Calculated properties

[LDA] AuGaSe2 in P42/m (remark: doubtful: it relaxed to a cell whose proportions differ from the given one's by over 8%): me* = 0.54 m₀
[r2SCAN] FeNi4Ge3 in P4/mmm: bulk modulus K = 162 GPa
[PET-OMat-S (machine-learned potential)] Sc4HfTiIr6 in C2/m (remark: without LO-TO splitting): maximum zone-center phonon frequency (no LO-TO splitting) = 279 cm⁻¹
[vdW-DF] Hf3TiO8 in C2/m, -2.4% biaxial strain in the (001) plane: volume per atom = 12.3 Å3/atom
[PBEsol] CsScTe2 in R-3m: min. optical phonon freq. at Γ (imag. as negative) = 55.38 cm⁻¹
[r2SCAN] B7P2Bi3Sb2 in R3m, at 5 GPa: relative change in volume ΔV/V0 = -4.315 %
[AM05] Zn3Zr2TiN6 in C2/m (remark: doubtful: it includes the strain energy of another functional's geometry): formation energy = -1.03 eV atom⁻¹
[PET-OMat-S (machine-learned potential)] YFe2Ga2C in P4/mmm: bulk modulus K = 150 GPa
[TM] Sc2AlN3 in I4/mmm, +2% biaxial strain in the (001) plane: volume per atom = 10.8 Å3/atom
[r2SCAN] Ca3IrAl3Si2 in P-62m: crystal density = 4.191 g/cc, mean NN distance = 2.770 Å, unit-cell edge length a = 6.885 Å, c-axis length = 4.338 Å, average nearest-neighbor distance at the 9-coordinate Ir site = 2.764 Å
[r2SCAN] HfTi2Pt4P4 in I-42m (remark: without LO-TO splitting): maximum zone-center phonon frequency (no LO-TO splitting) = 366 cm⁻¹
[DD-r²SCANH] MnAlF5 in Immm, +2.4% biaxial strain in the (100) plane: net magnetic moment μ = 0.71 Bohr magnetons per atom